| compound | case | functional | remark | ⁷¹Ga quadrupole coupling C_Q (eQV_zz/h) [MHz] |
|---|---|---|---|---|
| non-crystalline InGaZnO4 | Ga atom (bonded to 4 O at 1.82 to 1.91 Å), pristine, quenched model 1 | r2SCAN with semicore states | such values missed their lab check; a learned potential made the glass | 20.2 |